DFT results

| Formula | System | Functional | Remark | Mean QTAIM charge of the cations in cation plane 1 from the surface with the higher vacuum level [e] | Mean QTAIM charge of the cations in cation plane 2 from the surface with the higher vacuum level [e] | Mean QTAIM charge of the cations in cation plane 3 from the surface with the higher vacuum level [e] | Mean QTAIM charge of the cations in cation plane 4 from the surface with the higher vacuum level [e] | Mean QTAIM charge of the cations in cation plane 5 from the surface with the higher vacuum level [e] | Mean QTAIM charge of the cations in cation plane 6 from the surface with the higher vacuum level [e] |
|---|---|---|---|---|---|---|---|---|---|
| free-standing (010) slab of polar orthorhombic (Pca21) Hf0.5Zr0.5O2 with 7 cation layers | polar axis along c, alternating Hf and Zr planes, clean surfaces | r2SCAN+rVV10 | not checked against measurements | 2.59 | 2.66 | 2.66 | 2.67 | 2.67 | 2.66 |